Calculated properties

- 4H-carborundum, vanadium-on-Si substitution paired with the F interstitial, 4H polytype, charge -1, spin 1/2, on the hexagonal site of Si, about Cs symmetry, nucleus: Si with 4 C at 1.85 to 1.90 Å, 3.1 Å from the atom with the most spin, mean of 2 alike: DFT-HSE06 (remark: a mean over unlike nuclei or directions) spin-up minus spin-down electron count in the atom's Voronoi cell 0.008 electrons, s-orbital spin population in the atom's PAW sphere 0.003 electrons, local p-channel spin population (PAW-sphere projection) 0.004 electrons
- diamond cubic elemental silicon in Fd-3m, Zn–Ni complex (Zn_Si–Ni_i), charge 0, spin 1, about C3v symmetry, nucleus: Si with 3 Si at 2.34 to 2.36 Å, 1 Ni at 2.49 Å and 1 Zn at 2.51 Å, 2.49 Å from the atom with the most spin, mean of 3 alike: r2SCAN on HSE06 geometries (remark: the ground state is unsure; the isotropic part lacks core polarization) A_iso(²⁹Si) -41.2 MHz, axial component b of the ²⁹Si hyperfine tensor (A∥ = a + 2b) -9.93 MHz
- molybdenum hemicarbide in Pbcn, In diffusion via vacancies, on the Mo site, paired with a V_Mo, axes a < c < b: DFT-r2SCAN (remark: not checked against measurements) E_b(solute–vacancy), with E_b > 0 for attraction 0.66 eV
- β-phase Si3N4(0001) at coverages of 6.0 NH2 nm⁻² and 6.0 NH nm⁻², reaction N-SiBr3* + NH3 → N-SiBr2(NH2)* + HBr (co-reactant's ligand exchange; following N-H* + SiBr4 → N-SiBr3* + HBr; the grafted Si is bonded to one NH of the surface), lateral cell size 1.50 nm²: transition-state theory on HSE06-D3(BJ)//r2SCAN+rVV10 with a ωB97M-V cluster correction (remark: r2SCAN+rVV10 missed its lab check on barriers; the products lie above the transition state) log10(k/s⁻¹) from the adsorbed state at 300 °C 9.8, log10(k/s⁻¹) from the adsorbed state at 400 °C 10.4
- ruthenium monoaluminide in Pm-3m, adsorbed atomic H on the (110) surface, (5 4 -1) vicinal without reconstruction, 10.9 Å wide terraces separated by steps running along [1-11], step-bound H with bonds to 1 edge Ru and 1 terrace Ru, H–H spacing 10.3 Å along the step: DFT-PBEsol (remark: not checked against measurements; on a coarse k-mesh; may be a saddle) relative energy ΔE with respect to the preferred site at the step 0.12 eV
- SiH3CH3 adsorbed on the Cl-precovered Si-terminated C54-TiSi2(111) surface (10.3 Cl/nm²), lateral cell area: 1.36 nm²: rev-vdW-DF2 (remark: the surface itself rearranges; the layer rearranges into a lower form than its reference; may include a further rebuilding of the surface) q_ads (Bader) 0.00 e, Δφ on adsorption 0.05 eV, highest-frequency harmonic mode of the adsorbate 3029 1/cm
- reaction Rh(EtCp)(cod)* → Rh(cod)* + (EtCp)* on Rh(111) precovered with 5.7 CO per nm², 1.57 nm² cell, cod: 1,5-cyclooctadiene: rev-vdW-DF2 (remark: the saddle is mainly another motion than the bond's breaking) d_TS(Rh-C), breaking bond 2.28 Å, absolute value of the transition-state imaginary frequency, frozen slab 36 1/cm, net Bader charge of the adsorbate at the transition state 0.60 e, zero-point vibrational energy correction to the forward reaction barrier 0.01 eV
- reaction of SiH(GeH3)(OH)–GeH3 (model compound for SiGe) with HF and the H3O⁺ ion that cleaves the Si–Ge linkage in water, associative mechanism, 3 additional explicit waters, preformed etchant complex at 1 mol/L: PBE0-D3(BJ)/SMD//B3LYP-D4 (remark: this method missed its lab check; ωB97M-V's barriers for Ge and SiGe are far above those from measured etch rates) Gibbs free energy barrier at 25 °C (largest rise from the reactants or any preceding minimum) 97.8 kJ/mol, common logarithm of the transition-state theory (TST) rate per bond per second with 1 molar pre-associated etchant at 25 °C -4.3
- H2O2-mediated Ga-N cleavage of cluster GaCl2(H2O)-NHGa(OH)2(H2O) (modelling GaN) in aqueous solution, O-O bond kept, pathway with the entering group first bound to the metal, at 1 M etchant with 3 more explicit waters: ωB97M-V/C-PCM//B3LYP-D4 (remark: this method missed its lab check; the change with temperature is unreliable; the metal has fewer neighbors than in many solids, so may react far more easily than its film; the metal may hold too few waters; ωB97M-V's barriers on metals are below measured ones; forms with a further bridge, which can be much lower, were left out) log10(k_Eyring/s⁻¹) per bond at 80 °C with 1 mol/L etchant 1.7
- gaseous W(C2H4)(CO)5⁻, doublet, in loosely held pieces, anion of: pentacarbonyl(ethylene)tungsten: ωB97X-D3(BJ) energy of zero-point vibrations 2.496 eV
- amorphous In-Ga-Zn oxide (In:Ga:Zn = 3:2:1), O atom (bonded to 2 In, 1 Ga and 1 Zn; 2.62 Å from the defect) at an O vacancy (charge 0; the missing O was bonded to 1 In, 1 Ga and 1 Zn; nearest metals Zn at 1.5 Å, Ga at 1.7 Å, In at 2.5 Å, In at 3.1 Å and Ga at 3.4 Å): DFT-r2SCAN (remark: not checked against measurements; a learned potential made the glass; with the core hole its sign may differ) initial-state O 1s core-level shift (CLS) from the mean O binding energy in the defect-free film 0.72 eV, initial-state contribution to the O 1s binding energy shift, referenced to the same atom with no defect present 0.04 eV
- reactant complex of the gas-phase oxygen transfer NiCl$_2$ + N$_2$O → NiOCl$_2$ + N$_2$, triplet electronic state: ωB97M-V//ωB97X-D3(BJ) (remark: not checked against measurements) 298 K enthalpy referenced to the isolated reactants -32.7 kJ/mol
- indium gallium zinc oxide, recoiling O atom, layered Ga/Zn-ordered structure (b < a < c), 1 Ga + 3 In bonded neighbours, 182-atom box, T = 0 K, kick [-1 0.49 -0.37], 60° off the nearest bond direction, miss distance 0.8 Å to the Zn atom 3.7 Å ahead: r2SCAN molecular dynamics (remark: this method missed its lab check in oxides; may be off, as a trajectory didn't conserve energy well; may depend on the k-points and the cell's size) TDE for any surviving defect 19.7 eV, displacement threshold energy E_d for creating a Frenkel pair of any atom 19.7 eV
- hydroxylated bixbyite In2O3(111) surface with 3.4 bridging OH groups per nm², surface O atom (bonded to In, and to Sn of the adsorbate; accepting an H bond from O; 0.7 Å above the adsorbate-free surface's top heavy atom) beside the adsorbed product of the step O-Sn(NMe2)3* + H2O → O-Sn(NMe2)2(OH)* + HNMe2 (earlier: Sn(NMe2)4 binds at O-H and loses NMe2 as HNMe2), at a coverage of 0.56/nm²: PBEsol ΔSCF on r2SCAN+rVV10 geometries (remark: its lab check passed, but had no case like this; the product may have lower forms) O 1s BE (vs. E_vac of the adsorbate-free surface, one-point calibration to experiment) 533.89 eV, O 1s core-level shift with respect to the substrate line -0.16 eV
- clean (10-10) surface of wurtzite ZnO, surface O atom (bonded to 3 Zn, and to Ti of the adsorbate; 1.1 Å below the adsorbate-free surface's top heavy atom; one of 3 alike) beside the adsorbed product of the step TiCl3* → TiCl2* + Cl* (earlier: TiCl4 dissociates at its bond to Cl), at a coverage of 0.75/nm²: r2SCAN on r2SCAN+rVV10 geometries (remark: the product may have lower forms) ground-state QTAIM charge of O -1.26 e, Bader charge on O in the core-hole state, including the charge of the hole -0.81 e, max–min spread in initial-state O 1s chemical shifts among like atoms 0.39 eV
- gas-phase ion-pair formation e⁻ + Ag(MeCp) → Ag⁺ + MeCp⁻ + e⁻: CCSD(T)//ωB97X-D3(BJ) (remark: not checked against measurements) thermodynamic threshold (T = 0 K) 7.41 eV
- conversion of aqueous [Sc(NH2OH)(H2O)6]³⁺ into [Sc(NH2O)(H2O)5]²⁺, H2O and H⁺, ligand, in any protonation state: hydroxylamine: PBE0-D3(BJ)/SMD//B3LYP-D4 with 12 explicit outer waters (remark: the same calculation in ωB97M-V/SMD missed its lab check; the method's mean absolute error on like measurements is 2.2 log units; a structure keeps a stray imaginary mode) pK_a at 25 °C 1.0
- one Pb atom on free-standing monolayer 1H-MoSe2 with two Se vacancies, one in each face and as close as they can be, where it lands: r2SCAN+rVV10 Q_B(Pb) 0.52 e, local magnetic moment on the Pb atom from Hirshfeld partitioning 0.00 μB, total magnetic moment 0.0 μB, nearest-neighbor Pb–Mo distance 3.02 Å
- titanium(III) nitride in Fm-3m, ordered alloy with Ta on 1 of 8 Ti sites, neutral Ti7TaN8 cell of symmetry Fm-3m, in tension along [100], other stresses relaxed: RPBE (remark: not checked against measurements; earlier instabilities weren't tested; the pure host has one before its peak) ideal tensile strength (first maximum of the true stress) 28.2 GPa, engineering strain corresponding to the ideal tensile strength 12.5 %
- dinickel silicide in Pnma, Os diffusion via vacancies, Ni-substitutional, in a pair with V_Ni, axes chosen so that c > a > b: DFT-r2SCAN (remark: not checked against measurements) E_b(solute–vacancy), with E_b > 0 for attraction 0.18 eV
- gas-phase reaction V(NtBu)(OMe)3 → V(NtBu)(OMe)2 + OMe: a collision-limit estimate on r2SCAN-D4//PBE0-D3(BJ) (remark: not checked against measurements) upper-limit estimate of log10(k_∞ / s⁻¹) at T = 200 °C -19.7, upper-limit estimate of log10(k_∞ / s⁻¹) at T = 300 °C -12.8, upper-limit estimate of log10(k_∞ / s⁻¹) at T = 400 °C -7.9
- Si2H6 adsorbed on hydroxylated monoclinic HfO2(001), with 7.6 bridging OH per nm², coverage 0.95 per nm², intact: rev-vdW-DF2//r2SCAN+rVV10 (remark: not checked against measurements) ΔE_ads (negative means binding) -0.41 eV
- CH2 on CH3-covered, Al-terminated Al3Ti(110) (CH3 coverage 8.6 nm⁻²), lateral cell area: 1.4 nm²: rev-vdW-DF2 (remark: the surface itself rearranges; the layer rearranges into a lower form than its reference; an adsorbed state may be short-lived; the layer has a lower arrangement that the search missed; the layer is metastable) shortest C–Al bond length between adsorbate and surface 2.02 Å, shortest C–Ti bond length between adsorbate and surface 2.13 Å, shortest H–Ti bond length between adsorbate and surface 2.00 Å, longest C–H bond in the adsorbed species 1.14 Å
- wurtzite Zn0.67Mg0.33O with Ca on 16.7% of the cation sites, stress-free, one quasi-random Zn24Mg16Ca8O48 cell, single domain: r2SCAN+rVV10 (remark: not checked against measurements) elastic tensor component C11 181 GPa, elastic tensor component C12 115 GPa, elastic tensor component C13 103 GPa, elastic tensor component C33 133 GPa, elastic tensor component C44 42 GPa
- C in Fd-3m, Al on C's site next to a vacancy of C, charge -2, spin 1/2, about C2h symmetry, nucleus: C with 4 C at 1.52 to 1.56 Å, 1.52 Å from the atom with the most spin, mean of 4 alike: r2SCAN on HSE06 geometries (remark: in a test radical the isotropic part was over 25% off the all-electron value) isotropic ¹³C hyperfine coupling constant -5.04 MHz, dipolar ¹³C hyperfine coupling constant T (A∥ = a_iso + 2T) 1.75 MHz
- tantalum heminitride in P-3m1, free-standing 0.71 nm thick (10-10) film, 8-layer slab, Ta-terminated on both sides, outermost Ta–Ta interlayer spacing 0.89 Å before relaxation, transport along [1-210] at 300 K: PBEsol on rescaled r2SCAN geometries (remark: not checked against measurements; functionals differ widely on its moments) width-normalised ballistic conductance for a chemical potential shift of -0.2 eV 8.53 G₀/nm, width-normalised ballistic conductance for a chemical potential shift of -0.1 eV 9.05 G₀/nm, width-normalised ballistic conductance for a chemical potential shift of +0.1 eV 6.98 G₀/nm, width-normalised ballistic conductance for a chemical potential shift of +0.2 eV 7.34 G₀/nm
- initially bare tetragonal SrTiO3(001), SrO-ended, after adsorbing 2.5 HBr per nm², 1.21 nm² cell: r2SCAN+rVV10 (remark: from a provisional projection) bond-averaged H-O ICOHP for added H atoms with O coordination number 1 -9.25 eV, mean ICOBI per H–O bond, added H with 1 O neighbors 0.72
- rutile tin(IV) oxide in P42/mnm, Ag-on-Sn substitution, charge -1, spin 1, about D2h symmetry, nucleus: Sn with 6 O at 2.06 to 2.07 Å, 5.86 Å from the atom with the most spin, mean of 12 alike: DFT-HSE06 (remark: the isotropic part lacks core polarization) smallest-magnitude ¹¹⁹Sn A-tensor principal component 3.45 MHz, ¹¹⁹Sn HFC tensor principal value (second largest in magnitude) 3.86 MHz, principal ¹¹⁹Sn hyperfine coupling constant of largest magnitude 4.02 MHz
- PbZrO3 in Pbam, Ga on Zr's site: DFT-HSE06 (remark: this charge state isn't settled) shortest Ga–O separation, defect charge +3 1.87 Å, off-center displacement of Ga (charge state +3) 0.38 Å, shortest Ga–O separation, defect charge -1 1.91 Å, off-center displacement of Ga (charge state -1) 0.13 Å
- amorphous indium-gallium oxide (2:1 In:Ga), In atom (bonded to 6 O; 3.89 Å from the defect) at an O vacancy (charge 0; the missing O was bonded to 4 In; nearest metals In at 1.6 Å, In at 2.2 Å, In at 2.2 Å, In at 2.6 Å and In at 3.6 Å): DFT-r2SCAN (remark: not checked against measurements; a learned potential made the glass; with the core hole its sign may differ) initial-state In 1s core-level shift (CLS) from the mean In binding energy in the defect-free film 0.00 eV, initial-state contribution to the In 1s binding energy shift, referenced to the same atom with no defect present 0.20 eV
- interstitial-type B defect near the boundary of non-crystalline Al2O3 on non-crystalline InGa3Zn2O8, 1.4 Å into the amorphous InGa3Zn2O8 from interface 2, bonded to 4 O at charge +3, bonded to 1 Ga + 2 O at charge +1: DFT-HSE06 (remark: one site in one model) total spin magnetization in charge state +2 1 μB, shortest bond length of the B atom, to O, charge state +2 1.274 Å, IAO charge of the B atom, charge state +2 0.36 e, highest Hirshfeld atomic spin density, on B, q = +2 0.35 μB
- amorphous InGaZnO_x (In/Ga/Zn molar ratio 5/1/6), In atom (bonded to 6 O; 2.55 Å from the defect) at interstitial H (charge +1; as a hydroxyl; nearest metals Zn at 2.4 Å, In at 2.5 Å, In at 2.6 Å, In at 2.7 Å and In at 3.0 Å): DFT-r2SCAN (remark: such values missed their lab check, which had only other elements; a learned potential made the glass; the structure isn't a minimum in HSE06; the sign means little, as η is near 1) ¹¹⁵In quadrupole coupling C_Q (eQV_zz/h) -114 MHz, η (EFG) 0.90